Br-covered Si(111) at 11.7 Br atoms/nm², starting from the clean (2×2) reconstruction with adatoms and rest atoms (1.53 nm² supercell) was studied in rev-vdW-DF2//r²SCAN+rVV10 (remark: a rebuilt layer, which a real surface needn't reach; r2SCAN+rVV10 missed its lab check on level shifts; this coverage is unstable against its neighbours, or a lower structure was missed), where its E$_{vac}$(modified) − E$_{vac}$(unmodified), each relative to the potential deep in the slab equals 0.73 eV.
Within RPBE//r²SCAN+rVV10, initially bare GaAs(110), after adsorbing 4.4 H per nm² (1.35 nm² cell) (remark: r2SCAN+rVV10 missed its lab check on level shifts) is found to have an E$_{vac}$(modified) − E$_{vac}$(unmodified), each relative to the potential deep in the slab of -0.09 eV.